DFT results

Task: estimate the sX-LDA result for tetragonal Li₂RaSiSe₄ (space group I-42m).
Answer: mean electron mass 0.38 m_e

Task: estimate the GAM result for monoclinic ScInO₃ (space group P2/m) (using the GaInO₃ cell parameters).
Answer: mean electron mass 0.54 m_e